- ordered W$_{0.5}$Mo$_{0.5}$O$_{3}$ (R3m, #160), -1.5% equibiaxial strain in (0001): HSE06 volume per atom 14 Å^3/atom
- RbCoGaF$_{6}$ (P$\bar{3}$1m, #162): MGGAC total magnetic moment per atom 0.4 μ_B/atom
- Ta2GaC MAX phase (P63/mmc): GAM mean density of states in a window of roughly ±0.2 eV centred on E$_{F}$ 0.344 states/eV per atom
- Al7PAs6 (R3m): LDA (remark: doubtful: it includes the strain energy of another functional's geometry) E$_{form}$ -0.5 eV/atom
- AgHg$_{2}$GaS$_{4}$ (I$\bar{4}$2m, #121): LDA (remark: without LO-TO splitting) highest phonon wavenumber at q = 0 (without LO–TO splitting) 346 cm⁻¹
- C$_{6}$Cl$_{4}$Te$_{6}$Ru$_{2}$ (C2/m, #12), pressure: 2 GPa: TASK electron band mass 0.62 m_0
- GeBi$_{2}$S$_{2}$Te$_{2}$ (Pmm2, #25): LDA theoretical bandgap energy 0.0 eV
- Co$_{3}$NiAl$_{4}$ (P3m1, #156): r2SCAN+rVV10 total magnetic moment per atom 0.6 μ_B/atom
- CaFeF$_{5}$ (Immm, #71): PBEsol (remark: doubtful: it relaxed to a cell whose proportions differ from the given one's by over 8%) largest on-site spin moment 3.836 Bohr magnetons
- BaPbTe$_{2}$ (P4/mmm, #123): HSE06 theoretical E$_{g}$ (direct) 1.711 eV
- Na$_{2}$AlGaTe$_{4}$ (Pc, #7): PET-OMat-S (machine-learned potential) volume per atom 35 Å^3/atom
- MgY$_{2}$S$_{3}$ (P$\bar{3}$m1, #164): HSE03 (remark: without LO-TO splitting) highest phonon wavenumber at q = 0 (without LO–TO splitting) 349 cm⁻¹
- CuSnPAs (I212121): PET-OMat-S (machine-learned potential) volume per atom 23 Å^3/atom
- half-Heusler MgPtSn: PBEsol volume per atom 21 Å^3/atom
- Cu$_{2}$HgSiS$_{3}$Se (Cm, #8): PBEsol S-wave velocity of the polycrystalline material 2.254 km/s, θ$_{D}$ from the mean sound velocity 279.5 K
- Pb2SnCd2Se5 (I4mm): TPSS (remark: doubtful: it includes the strain energy of another functional's geometry) E$_{form}$ -0.5 eV/atom